Relaxed structures from a DFT study of AlCl3 adsorbed on Al/Rh-terminated RhAl(110) precovered with 3.0 PF3 per nm²

They can include metastable forms and reference structures, such as a clean host or a free molecule. Learned potentials proposed many of the starting structures, and made any amorphous part.

A slab (Al33Cl3F9P3Rh32), relaxed in rev-vdW-DF2 with the first 32 atoms held:
80
Lattice="10.3569 0 0 -3.4523 9.7646 0 0 0 27.5" pbc="T T F"
Rh 0.863 1.221 6
Al 3.452 1.221 6
Rh 6.042 1.221 6
Al 8.631 1.221 6
Al 0 3.662 6
Rh 2.589 3.662 6
Al 5.178 3.662 6
Rh 7.768 3.662 6
Rh -0.863 6.103 6
Al 1.726 6.103 6
Rh 4.315 6.103 6
Al 6.905 6.103 6
Al -1.726 8.544 6
Rh 0.863 8.544 6
Al 3.452 8.544 6
Rh 6.042 8.544 6
Al 0 0 8.114
Rh 2.589 0 8.114
Al 5.178 0 8.114
Rh 7.768 0 8.114
Rh -0.863 2.441 8.114
Al 1.726 2.441 8.114
Rh 4.315 2.441 8.114
Al 6.905 2.441 8.114
Al -1.726 4.882 8.114
Rh 0.863 4.882 8.114
Al 3.452 4.882 8.114
Rh 6.042 4.882 8.114
Rh -2.589 7.324 8.114
Al 0 7.324 8.114
Rh 2.589 7.324 8.114
Al 5.179 7.324 8.114
Al 3.445 1.206 10.248
Rh 6.019 1.23 10.238
Rh 0.818 1.255 10.207
Rh 2.631 3.637 10.202
Rh 7.814 3.628 10.204
Al 0.013 3.679 10.237
Al 5.194 3.672 10.233
Rh -0.907 6.134 10.205
Al 1.711 6.086 10.205
Rh 4.307 6.104 10.157
Al 6.896 6.092 10.232
Rh 0.871 8.542 10.19
Rh 6.062 8.528 10.228
Al -1.719 8.563 10.24
Al 3.461 8.565 10.245
Al 8.614 1.199 10.28
Rh 2.556 0.014 12.239
Rh 0.868 4.898 12.216
Rh 6.056 4.882 12.219
Rh 2.593 7.313 12.246
Al -1.726 4.9 12.342
Rh 4.275 9.755 12.35
Al 10.345 0.013 12.362
Al 6.917 2.441 12.361
Al 1.747 2.461 12.351
Rh 4.327 2.486 12.444
Al 3.434 4.949 12.389
Al 0.037 7.321 12.381
Al 5.14 7.276 12.354
Rh -0.842 2.474 12.472
Rh 7.751 7.338 12.459
Al 1.662 9.738 12.498
P 4.431 2.767 14.619
P 7.781 7.229 14.643
Al 2.62 7.728 14.647
P -0.691 2.651 14.655
Cl 4.346 9.198 14.904
Cl 0.887 9.157 14.989
F 4.565 4.237 15.181
F 0.21 3.776 15.296
F -1.424 6.416 15.362
F 6.567 6.571 15.406
F -0.13 1.44 15.494
F 5.608 2.145 15.461
F 3.223 2.312 15.525
F 8.362 2.922 15.501
F -2.471 8.546 15.498
Cl 2.597 6.409 16.303

A slab (Al33Cl3F9P3Rh32), relaxed in rev-vdW-DF2 with the first 32 atoms held:
80
Lattice="10.3569 0 0 -3.4523 9.7646 0 0 0 27.5" pbc="T T F"
Rh 0.863 1.221 6
Al 3.452 1.221 6
Rh 6.042 1.221 6
Al 8.631 1.221 6
Al 0 3.662 6
Rh 2.589 3.662 6
Al 5.178 3.662 6
Rh 7.768 3.662 6
Rh -0.863 6.103 6
Al 1.726 6.103 6
Rh 4.315 6.103 6
Al 6.905 6.103 6
Al -1.726 8.544 6
Rh 0.863 8.544 6
Al 3.452 8.544 6
Rh 6.042 8.544 6
Al 0 0 8.114
Rh 2.589 0 8.114
Al 5.178 0 8.114
Rh 7.768 0 8.114
Rh -0.863 2.441 8.114
Al 1.726 2.441 8.114
Rh 4.315 2.441 8.114
Al 6.905 2.441 8.114
Al -1.726 4.882 8.114
Rh 0.863 4.882 8.114
Al 3.452 4.882 8.114
Rh 6.042 4.882 8.114
Rh -2.589 7.324 8.114
Al 0 7.324 8.114
Rh 2.589 7.324 8.114
Al 5.179 7.324 8.114
Al 3.438 1.205 10.241
Rh 6.018 1.241 10.225
Rh 0.815 1.255 10.208
Rh 2.634 3.634 10.212
Rh 7.818 3.629 10.206
Al 0.014 3.685 10.245
Al 5.192 3.674 10.239
Rh -0.901 6.141 10.216
Al 1.703 6.082 10.211
Rh 4.312 6.099 10.151
Al 6.904 6.088 10.236
Rh 0.865 8.53 10.174
Rh 6.064 8.53 10.224
Al 3.466 8.565 10.224
Al 8.617 1.2 10.283
Al -1.711 8.558 10.256
Rh 2.58 0.011 12.24
Rh 0.868 4.914 12.23
Rh 6.055 4.872 12.223
Rh 2.594 7.302 12.213
Al -1.703 4.904 12.346
Al 5.134 7.271 12.327
Al 1.694 9.723 12.328
Rh 4.298 9.736 12.337
Al 0.003 0.003 12.371
Al 6.913 2.446 12.363
Al 1.735 2.462 12.355
Al 3.454 4.931 12.419
Rh 4.33 2.446 12.466
Rh -0.847 2.461 12.477
Rh 7.753 7.322 12.462
Al 0.06 7.368 12.71
P 7.488 7.137 14.625
Al 2.599 7.459 14.634
P 4.265 2.486 14.653
P -0.805 2.573 14.665
Cl 3.851 9.332 14.953
F 6.048 6.82 15.195
Cl 0.441 7.913 15.161
F 2.892 2.79 15.374
F 5.173 3.503 15.437
F -0.017 3.728 15.388
F -2.1 6.013 15.427
F 4.638 1.202 15.484
F -0.211 1.364 15.489
F 8.191 2.723 15.454
F -2.554 8.353 15.574
Cl 3.161 6.013 16.087

A slab (Al33Cl3F9P3Rh32), relaxed in rev-vdW-DF2 with the first 32 atoms held:
80
Lattice="10.3569 0 0 -3.4523 9.7646 0 0 0 27.5" pbc="T T F"
Rh 0.863 1.221 6
Al 3.452 1.221 6
Rh 6.042 1.221 6
Al 8.631 1.221 6
Al 0 3.662 6
Rh 2.589 3.662 6
Al 5.178 3.662 6
Rh 7.768 3.662 6
Rh -0.863 6.103 6
Al 1.726 6.103 6
Rh 4.315 6.103 6
Al 6.905 6.103 6
Al -1.726 8.544 6
Rh 0.863 8.544 6
Al 3.452 8.544 6
Rh 6.042 8.544 6
Al 0 0 8.114
Rh 2.589 0 8.114
Al 5.178 0 8.114
Rh 7.768 0 8.114
Rh -0.863 2.441 8.114
Al 1.726 2.441 8.114
Rh 4.315 2.441 8.114
Al 6.905 2.441 8.114
Al -1.726 4.882 8.114
Rh 0.863 4.882 8.114
Al 3.452 4.882 8.114
Rh 6.042 4.882 8.114
Rh -2.589 7.324 8.114
Al 0 7.324 8.114
Rh 2.589 7.324 8.114
Al 5.179 7.324 8.114
Rh 0.857 1.221 10.162
Al 3.445 1.21 10.234
Rh 6.022 1.237 10.229
Al 8.631 1.212 10.229
Al -0.001 3.659 10.228
Rh 2.589 3.661 10.243
Al 5.177 3.678 10.235
Rh 7.773 3.656 10.163
Rh -0.857 6.098 10.243
Rh 4.306 6.116 10.194
Al 6.893 6.092 10.248
Al -1.718 8.544 10.232
Rh 0.865 8.54 10.16
Rh 6.059 8.52 10.238
Al 1.732 6.108 10.253
Al 3.47 8.561 10.258
Rh -0.854 2.453 12.221
Rh 6.04 4.858 12.241
Rh -0.876 9.758 12.23
Al 0.013 0.014 12.341
Rh 7.805 0.024 12.331
Al 1.727 2.394 12.339
Al 6.923 2.458 12.349
Al 8.594 4.867 12.347
Rh 2.62 7.406 12.295
Al 3.445 4.944 12.374
Rh -2.564 7.327 12.442
Al 0.075 7.341 12.374
Al 1.685 9.75 12.359
Rh 4.319 2.442 12.452
Rh 0.849 4.847 12.456
Al 5.188 7.253 12.58
P 4.337 2.519 14.635
P 0.647 4.484 14.602
P -2.263 7.495 14.604
Al 3.213 8.26 14.581
Cl 7.988 0.377 14.804
Cl 4.811 6.81 15.143
F -0.765 7.564 15.128
F 1.077 3.077 15.206
F -0.781 4.53 15.286
F 5.699 2.432 15.422
F 3.784 3.808 15.366
F -2.805 8.748 15.394
F 3.527 1.452 15.458
F 1.4 5.391 15.637
F 7.62 6.375 15.599
Cl 1.877 8.574 16.199

A slab (Al33Cl3F9P3Rh32), relaxed in rev-vdW-DF2 with the first 32 atoms held:
80
Lattice="10.3569 0 0 -3.4523 9.7646 0 0 0 27.5" pbc="T T F"
Rh 0.863 1.221 6
Al 3.452 1.221 6
Rh 6.042 1.221 6
Al 8.631 1.221 6
Al 0 3.662 6
Rh 2.589 3.662 6
Al 5.178 3.662 6
Rh 7.768 3.662 6
Rh -0.863 6.103 6
Al 1.726 6.103 6
Rh 4.315 6.103 6
Al 6.905 6.103 6
Al -1.726 8.544 6
Rh 0.863 8.544 6
Al 3.452 8.544 6
Rh 6.042 8.544 6
Al 0 0 8.114
Rh 2.589 0 8.114
Al 5.178 0 8.114
Rh 7.768 0 8.114
Rh -0.863 2.441 8.114
Al 1.726 2.441 8.114
Rh 4.315 2.441 8.114
Al 6.905 2.441 8.114
Al -1.726 4.882 8.114
Rh 0.863 4.882 8.114
Al 3.452 4.882 8.114
Rh 6.042 4.882 8.114
Rh -2.589 7.324 8.114
Al 0 7.324 8.114
Rh 2.589 7.324 8.114
Al 5.179 7.324 8.114
Al 3.452 1.222 10.235
Rh 6.042 1.22 10.177
Al 8.621 1.207 10.24
Rh 0.826 1.254 10.206
Rh 7.808 3.631 10.21
Rh 2.587 3.663 10.178
Al 5.177 3.66 10.235
Rh -0.907 6.134 10.22
Rh 4.272 6.126 10.205
Al 6.893 6.082 10.242
Rh 0.905 8.517 10.21
Rh 6.086 8.514 10.211
Al -1.71 8.562 10.244
Al 3.462 8.558 10.24
Al 0.01 3.678 10.252
Al 1.713 6.088 10.252
Rh 2.597 0.01 12.228
Rh 4.313 2.442 12.246
Rh 6.034 4.871 12.226
Rh 4.321 9.761 12.233
Al 0.02 0.016 12.344
Rh 0.858 4.886 12.255
Al 5.17 7.301 12.338
Al 5.165 0.047 12.421
Al 1.771 2.449 12.433
Al 6.855 2.438 12.419
Al 3.459 4.837 12.431
Al 8.619 4.869 12.373
Al 0.009 7.34 12.377
Rh 9.487 2.429 12.456
Rh 2.601 7.334 12.454
Rh 7.764 7.323 12.483
P 9.45 2.387 14.641
P 2.652 7.383 14.638
P 7.623 7.393 14.638
F 8.79 1.165 15.388
F 0.448 2.415 15.441
F 8.694 3.534 15.418
F 3.056 6.086 15.432
F 6.386 6.776 15.392
F 1.337 7.748 15.43
F 3.62 8.388 15.374
F -2.686 8.761 15.416
F -1.595 6.644 15.587
Cl 0.562 5.128 17.385
Al -1.107 6.357 17.706
Cl -0.784 8.373 18.167
Cl 7.45 5.449 18.268

A slab (Al32F9P3Rh32), relaxed in rev-vdW-DF2 with the first 32 atoms held:
76
Lattice="10.3569 0 0 -3.4523 9.7646 0 0 0 27.5" pbc="T T F"
Rh 0.863 1.221 6
Al 3.452 1.221 6
Rh 6.042 1.221 6
Al 8.631 1.221 6
Al 0 3.662 6
Rh 2.589 3.662 6
Al 5.178 3.662 6
Rh 7.768 3.662 6
Rh -0.863 6.103 6
Al 1.726 6.103 6
Rh 4.315 6.103 6
Al 6.905 6.103 6
Al -1.726 8.544 6
Rh 0.863 8.544 6
Al 3.452 8.544 6
Rh 6.042 8.544 6
Al 0 0 8.114
Rh 2.589 0 8.114
Al 5.178 0 8.114
Rh 7.768 0 8.114
Rh -0.863 2.441 8.114
Al 1.726 2.441 8.114
Rh 4.315 2.441 8.114
Al 6.905 2.441 8.114
Al -1.726 4.882 8.114
Rh 0.863 4.882 8.114
Al 3.452 4.882 8.114
Rh 6.042 4.882 8.114
Rh -2.589 7.324 8.114
Al 0 7.324 8.114
Rh 2.589 7.324 8.114
Al 5.179 7.324 8.114
Rh 0.821 1.249 10.21
Al 3.441 1.208 10.247
Rh 5.998 1.247 10.21
Al 8.618 1.202 10.245
Rh 2.632 3.635 10.21
Rh 7.808 3.632 10.21
Al 0.014 3.681 10.243
Al 5.19 3.677 10.246
Rh -0.902 6.134 10.21
Al 1.727 6.104 10.235
Rh 4.316 6.102 10.177
Al 6.896 6.089 10.247
Rh 0.862 8.544 10.177
Al 3.452 8.543 10.236
Rh 6.08 8.512 10.21
Al -1.716 8.56 10.246
Rh 2.587 0.008 12.244
Rh 0.872 4.895 12.227
Rh 6.049 4.883 12.244
Rh 2.589 7.324 12.247
Rh 4.309 9.756 12.23
Al 6.897 2.425 12.361
Al 1.723 2.458 12.36
Al -1.71 4.885 12.36
Al 3.443 4.928 12.424
Al 0.046 7.33 12.424
Al 5.129 7.318 12.421
Al 1.737 9.717 12.421
Al 6.892 9.752 12.361
Rh -0.863 2.441 12.469
Rh 4.316 2.445 12.462
Rh -2.587 7.325 12.462
P 4.285 2.414 14.64
P 9.45 2.385 14.649
P 7.752 7.278 14.64
F -0.385 1.098 15.412
F 5.013 1.253 15.431
F 2.899 2.335 15.405
F 8.068 2.521 15.411
F 8.222 5.97 15.402
F 6.397 7.488 15.429
F -0.109 3.453 15.491
F 4.892 3.622 15.457
F -1.733 8.308 15.462
